Simulation summary

[optB88-vdW] HfScTa2Ga2 (Imma) (remark: doubtful: it includes the strain energy of another functional's geometry): mixing enthalpy with respect to P4/nmm ScTaGa and P4/nmm HfTaGa = 13.40 meV atom⁻¹